First-principles data

Compound, Space group, Case, lab value, Functional, Remark, Result
LiAgGa2Te4, I-4, "Mn-for-Ag substitution, on 1 of 4 sublattice sites", -, r2SCAN meta-GGA, -, a 6.344 Å; cell parameter along the c axis 12.09 Å; mean dopant–neighbour distance over the 4 closest atoms 2.720 Å; change in average atomic volume 0.408 %
LuRu2Si2, I4/mmm, "neutral missing Lu atom, vs. pure elements, 25 atoms/cell", -, DFT (PBEsol), doubtful: it includes the strain energy of another functional's geometry, energy of formation 5.08 eV
PbSnSTe, R3m, -, -, DFT (PBE), -, calculated bandgap energy 0.27 eV
CrS2 (chromium disulfide), I-42d, "(110)-oriented surface, 9.0-Å-thick slab", -, DFT-LDA, doubtful: it includes the strain energy of another functional's geometry, surface energy per unit area 0.32 J/m²
HfSnS4 (110) surface, I4_1/a, 8.8-Å-thick slab, -, PBE0@PBE, -, calculated bandgap energy 2.41 eV
SnCdSSe, R3m, "sheet, 1 layer", -, rev-vdW-DF2, -, calculated bandgap energy 0.99 eV
ThCu2Si2, I4/mmm, "La-for-Th substitution, on 1 of 5 sublattice sites", -, r2SCAN+D3(BJ)-ATM, -, density of electronic states g(E) within roughly 0.4 eV on either side of the Fermi level 0.246 states/eV per atom
ZrMoN2 (11-20) surface, P-6m2, 4.5-Å-thick slab, -, DFT (PBE), -, E_vac − EF 3.51 eV
HZn2PO5, P-1, "Al-for-Zn substitution (site 1 of 2), on 1 of 8 sublattice sites", -, DFT (PBEsol), -, a 5.480 Å; b lattice parameter 5.686 Å; cell parameter along the c axis 6.630 Å; mean dopant–neighbour distance over the 5 closest atoms 1.881 Å; change in average atomic volume 1.423 %
HfWN2 (11-20) surface, P-6m2, 4.4-Å-thick slab, -, DFT (PBE), -, nearest-neighbor distance averaged over all atoms 2.100 Å; vertical distance between the film's topmost and bottommost nuclei 2.989 Å; minimum nearest-neighbour distance 2.025 Å
CoPdGeSi (110) surface, P4mm, 4.6-Å-thick slab, -, DFT (PBE), -, E_vac − EF 4.80 eV
HfS2 (hafnium disulfide), -, freestanding sheet, -, r2SCAN meta-GGA, -, ionization potential 7.22 eV
Cu2ZnSnS4, I-4, "Cr substituting for Sn, 1 in 4", -, WC, -, total magnetic moment per cell 2 Bohr magnetons; highest spin magnetic moment among all atomic sites 2.017 Bohr magnetons
Mo4GaS8, F-43m, "Mn-for-Mo substitution, on 1 of 8 sublattice sites", -, DFT (PBE), -, total magnetic moment per cell 0.934 Bohr magnetons; highest spin magnetic moment among all atomic sites 0.162 Bohr magnetons
CdSnO3 (cadmium metastannate), -, "(0001)-cut slab, thickness: approx. 15 Å, indexing: ordered cell, substitution: Zn for outermost Cd", -, HSE06@PBE, -, calculated bandgap energy 3.22 eV
NbCo3, P63/mmc, "(0001) surface, 6.2 Å film", -, DFT (PBEsol), doubtful: it includes the strain energy of another functional's geometry, surface energy per unit area 3.01 J/m²
InAlO3 (10-10) surface, P6_3/mmc, 8.5-Å-thick slab, -, PBE0@PBE, -, calculated Eg^dir 3.854 eV
ScZnAlO4, R3m, "Li-for-Zn substitution, at a (0001) biaxial strain of -3% (ordered structure's axes), site fraction 1/4", -, DFT (PBEsol), -, a 3.118 Å; cell parameter along the c axis 25.75 Å; mean dopant–neighbour distance over the 4 closest atoms 1.948 Å; change in average atomic volume -0.450 %
GeSe2 (germanium diselenide), P-3m1, -, "GeSe2 (layered, α-GeS2 type, P21/c): density = 4.39 g/cm³", rev-vdW-DF2, -, a 3.624 Å; cell parameter along the c axis 6.055 Å; density 5.559 g/cm^3; nearest-neighbor distance averaged over all atoms 2.589 Å; average interlayer distance d 6.055 Å
GaAl2As3, P3m1, "Mg-for-Ga substitution, on 1 of 4 sublattice sites", -, HSE06 hybrid DFT, -, calculated E_LUMO − E_HOMO 0.000 eV
BaCa2PbO, P4/mmm, -, -, MACE-MPA-0 (machine-learned potential), -, G_VRH 27.51 GPa; Young's modulus (Voigt–Reuss–Hill average) 68.29 GPa; highest Gamma-point phonon wavenumber of the calculated cell 229.8 1/cm
ordered Hf0.25Zr0.75S2, P1, "neutral interstitial F, 24 atoms per supercell", -, r2SCAN meta-GGA, -, total magnetic moment per cell 1 Bohr magnetons; highest spin magnetic moment among all atomic sites 0.214 Bohr magnetons
Sb2Te3 (antimony telluride), Pnma, "freestanding sheet, 2 monolayers", "bulk Sb2Te3 (tetradymite, R-3m): band gap = 0.3 eV (298 K)", HSE06@PBE, -, calculated bandgap energy 0.84 eV
PbSi3C4, P3m1, "Fe-for-Si substitution (site 3 of 3), on 1 of 12 sublattice sites", -, DFT (PBEsol), -, a 3.227 Å; cell parameter along the c axis 10.76 Å; mean dopant–neighbour distance over the 4 closest atoms 1.905 Å; change in average atomic volume 0.184 %
AlTaO4 (aluminum tantalate), Pbcn, "(010)-oriented surface, 5.6-Å-thick slab", -, DFT (PBE), -, ionization potential 7.50 eV
ordered Hf0.5Ti0.5N, P4/mmm, "W-for-Ti substitution, on 1 of 8 sublattice sites", -, r2SCAN meta-GGA, -, energy of substitution 3.88 eV
Sr2ZrTiO6, I4/m, -, -, PET-MAD-S 1.6 (machine-learned potential), doubtful: the cell and its end members may not have kept one structure, mixing energy relative to SrTiO3 and SrZrO3 in the I4/mcm structure 10.19 meV per atom
ZrTiSi2Ge2, P2, "Sc-for-Zr substitution (next to 6 Ge and 4 Si), on 1 of 4 sublattice sites", -, PW91, doubtful: it includes the strain energy of another functional's geometry, energy of substitution 0.32 eV
ordered AlAs0.25P0.75, P-43m, -, -, PET-OMAD-S+D3(BJ) (machine-learned potential), -, bulk modulus B0 83 GPa
GaAl2PAs2, P3m1, -, -, B3LYP, -, calculated maximum gap around the Fermi energy 2.640 eV; calculated E_LUMO − E_HOMO 2.640 eV
AgAl, R-3m, "(10-11) surface, 10.2 Å film", -, DFT (PBE), -, E_vac − EF 4.00 eV
ordered Ga0.25Al0.75Sb (11-20) surface, R3m, 6.6-Å-thick slab, -, DFT (PBE), -, nearest-neighbor distance averaged over all atoms 2.690 Å; vertical distance between the film's topmost and bottommost nuclei 4.933 Å; minimum nearest-neighbour distance 2.677 Å